Simulation summary

* In3AuSn (space group Cm), biaxially strained by +2.4% in the (001) plane, cell otherwise fixed: PBEsol density of states within about 0.2 eV of the Fermi level 0.397 states/eV per atom, mean in-plane stress, positive in tension 2.843 GPa
* KNiTlF6 (space group Imma): PBE+U largest spin moment on one atom 1.830 μB